DFT results

Q: What does PET-OMat-S (machine-learned potential) give for Zn substituting for Ge in LaAuGe [P-6m2] (1 in 12)?
A: The substitution energy is 0.54 eV.

Q: What does mBEEF give for a Ru-for-vanadium substitution in A15 V₃Pd (1 in every 24 substituted) (remark: doubtful: it includes the strain energy of another functional's geometry)?
A: The substitution energy is -0.36 eV.

Task: estimate the r2SCAN+SOC result for Si substituting for Ge (4-fold site) in La2Rh4ZnGe3 [C222] (1 in 9) (remark: doubtful: it includes the strain energy of another functional's geometry).
Answer: substitution energy -0.28 eV

Q: What does MS-PBEl give for a Sn-for-Se substitution (site 2 of 2) in 4Hb-tantalum(IV) selenide [P6₃/mmc, hexagonal] (1 in every 24 substituted) (remark: doubtful: it includes the strain energy of another functional's geometry)?
A: The substitution energy is 2.29 eV.

Task: estimate the PBEsol result for W substituting for Sc in SrScPt2In [I-4m2] (1 in 5).
Answer: substitution energy 3.13 eV

Task: estimate the HSE06 result for a Cd-for-Ga substitution (4-fold site) in orthorhombic La₂Pd₄Ga₃Si [C222, orthorhombic] (1 in every 9 substituted).
Answer: substitution energy 0.89 eV

Q: What does PET-OMat-S (machine-learned potential) give for Rh substituting for Ge in FeGe2 [I4/mcm] (1 in 16)?
A: The substitution energy is 0.06 eV.

Q: What does PBEsol give for a Cr-for-Ta substitution in monoclinic Zn₃Ta₂O₈ [C2/c, monoclinic] (1 in every 4 substituted)?
A: The substitution energy is 4.57 eV.

Task: estimate the SG4 result for a Sr-for-Ba substitution in tetragonal BaLa₂ZnO₅ [I4/mcm, tetragonal] (1 in every 4 substituted) (remark: doubtful: it includes the strain energy of another functional's geometry).
Answer: substitution energy 0.28 eV

Task: estimate the LDA result for a Co-for-Pt substitution in hexagonal Y₂PtSi₃ [P6/mmm, hexagonal] (1 in every 4 substituted).
Answer: substitution energy 1.14 eV

Task: estimate the LDA result for a Ti-for-Cr substitution in AlB2-type chromium diboride (1 in every 8 substituted) (remark: doubtful).
Answer: substitution energy -2.28 eV

Task: estimate the r2SCAN+SOC result for a Te-for-W substitution in C40 tungsten silicide (1 in every 9 substituted).
Answer: substitution energy 7.05 eV

Q: What does LDA give for a Zr-for-Pb substitution in orthorhombic plumbic oxide [Pnma, orthorhombic] (1 in every 8 substituted) (remark: doubtful: it includes the strain energy of another functional's geometry)?
A: The substitution energy is -7.46 eV.

Q: What does HSE06 give for a Br-for-Te substitution (site 1 of 2) in rhombohedral Y₈GeP₃Te₄ [R3̄m, rhombohedral] (1 in every 8 substituted)?
A: The substitution energy is 0.58 eV.

Task: estimate the PBEsol result for Fe substituting for Pd (5-fold site) in Y2Pd3ZnSi4 [P-4m2] (1 in 12).
Answer: substitution energy 0.40 eV

Q: What does HSE06 give for Se substituting for S in Sr2SnO2S2 [C2/m] (1 in 8) (remark: doubtful: it includes the strain energy of another functional's geometry)?
A: The substitution energy is 0.13 eV.

Task: estimate the r²SCAN result for a substitutional Pb impurity in alpha-elemental tin (1 in every 32 substituted).
Answer: substitution energy 0.28 eV

Q: What does MACE-MPA-0 (machine-learned potential) give for a Co-for-Pd substitution in cubic PdAl₂ [Fm3̄m, cubic] (1 in every 8 substituted)?
A: The substitution energy is 0.90 eV.

Q: What does r²SCAN give for an In-for-Ir substitution in L12 TiIr₃ (1 in every 24 substituted)?
A: The substitution energy is 0.77 eV.

Task: estimate the LDA result for an As-for-O substitution (next to 1 W) in wolframite-type magnesium wolframate (1 in every 16 substituted) (remark: doubtful: it includes the strain energy of another functional's geometry).
Answer: substitution energy 8.05 eV

Task: estimate the HSE06 result for a S-for-O substitution (site 1 of 5) in monoclinic indium orthovanadate [C2/m, monoclinic] (1 in every 32 substituted).
Answer: substitution energy 3.22 eV

Task: estimate the PET-OMat-S (machine-learned potential) result for a Cd-for-Zn substitution (4-fold site) in orthorhombic Ca₂Zn₃GaGe₄ [C222, orthorhombic] (1 in every 9 substituted).
Answer: substitution energy 0.31 eV

Q: What does PET-OMat-S (machine-learned potential) give for a Cu-for-Fe substitution in tetragonal Mn₂FeNi [P4/mmm, tetragonal] (1 in every 8 substituted)?
A: The substitution energy is 0.11 eV.

Q: What does r²SCAN give for a Sn-for-Cu substitution in orthorhombic copper metagermanate [Pmma, orthorhombic] (1 in every 6 substituted) (remark: not the ground state; doubtful: it includes the strain energy of another functional's geometry)?
A: The substitution energy is 0.13 eV.

Q: What does r²SCAN give for Pt substituting for Cu in MgTiCu4In2 [P4/mmm] (1 in 16)?
A: The substitution energy is -1.40 eV.

Q: What does r2SCAN+SOC give for a Ge-for-C substitution (site 1 of 3) in rhombohedral Nb₆C₃N [R3, rhombohedral] (1 in every 12 substituted)?
A: The substitution energy is 3.54 eV.

Task: estimate the r2SCAN+SOC result for C substituting for N (next to 1 Nb, 1 Ta and 4 Ti) in Ti2TaNbN4 [I4/mmm] (1 in 20) (remark: doubtful: it includes the strain energy of another functional's geometry).
Answer: substitution energy 1.03 eV

Task: estimate the PBEsol result for a Ba-for-K substitution in monoclinic dipotassium cyanamide [C2/m, monoclinic] (1 in every 14 substituted).
Answer: substitution energy 0.77 eV

Task: estimate the r²SCAN result for Al substituting for Sn in Au2Cu2Sn [P4/mbm] (1 in 6).
Answer: substitution energy -0.41 eV

Q: What does MACE-MPA-0+D3(BJ) (machine-learned potential) give for Mg substituting for Ti in tetragonal SrTiO3 [I4/mcm] (1 in 8)?
A: The substitution energy is 5.29 eV.

Q: What does HSE06 give for a B-for-N substitution in delta′-niobium(III) nitride (1 in every 18 substituted)?
A: The substitution energy is 1.98 eV.

Q: What does PBEsol give for V substituting for Mo in Mo3Zn [Pm-3n] (1 in 24)?
A: The substitution energy is -0.03 eV.